cubic InCuMg (F-43m); MS2; calculated band gap 0.00 eV